1. pre-reaction complex of the gas-phase insertion WCl₅ + SiF₂ → W(SiClF₂)Cl₄, in the doublet electronic state: ωB97X-D3(BJ) distance between the W and Cl atoms whose bond is broken in the reaction 2.44 Å, Mayer bond order (MBO) of the W–Cl bond cleaved during the reaction 0.66, r_W–Si (bond formed during the reaction) 3.30 Å, Mayer bond order of the W–Si bond formed in the reaction 0.03, r_Si–Cl (bond formed during the reaction) 2.49 Å, Mayer bond order of the Si–Cl bond formed in the reaction 0.51
2. first transition state in the aqueous cleavage of the Si-N bond of Si(NH2)-NH at a corner of the cage Si4(NH)6, whose other corners bear H (a cluster model of silicon nitride) by water (helped by H3PO4), 3 further explicit waters, etchant at 1 mol/L, associative path; at this point: Si-O forms: ωB97M-V/SMD//B3LYP-D4 Wiberg bond index of the Si–N bond to the leaving group 0.58, IAO atomic charge at the Si centre 1.72 e, leaving N atom charge (IAO) -0.97 e, bond order (Wiberg) of the nascent Si–O bond 0.11
3. Al on Zr's site in a stack of monoclinic ZrO2(010) between TiN(001) electrodes, 2.4 Å from the electrode's outer plane at interface 1, at a site bonded to 1 N + 6 O, 9.2×10¹³ per cm²: HSE06 (remark: one site in one model; a hybrid's energy for a metal is a doubtful reference; not checked against measurements) E_f at the electrode Fermi level, relative to fcc Al and hcp Zr 2.38 eV
4. periodic (110) heterostructure of alternating B1-phase SrO and BaO layers, 3 and 1 cation planes in turn, stress-free, space group Pmmm, pseudocubic axes a ≤ b: LDA (remark: the same calculation in r2SCAN+rVV10 missed its lab check) soft phonon frequency for polarization along a 52 1/cm, ω_soft (E ∥ b) 52 1/cm, soft-mode frequency (E ∥ c) 145 1/cm, ratio of the soft-mode dielectric strength to the ionic permittivity along a 0.45, relative contribution of the soft mode to the lattice dielectric constant along b 0.45, soft-mode dielectric strength normalised to the sum over all polar phonons (E ∥ c) 0.75